Calculations on Bi5Fe2Hf4 (space group P2/m) with r²SCAN+rVV10 yield a 5d-projected electron count per Hf site in the occupied bands of 3.0, a DOS-weighted average of E − E_F over occupied Hf 5d states of -2.42 eV, a 3d-projected electron count per Fe site in the occupied bands of 6.9, a DOS-weighted average of E − E_F over occupied Fe 3d states of -2.19 eV, a 6s-projected electron count per Bi site in the occupied bands of 1.8 and a DOS-weighted average of E − E_F over occupied Bi 6s states of -10.89 eV.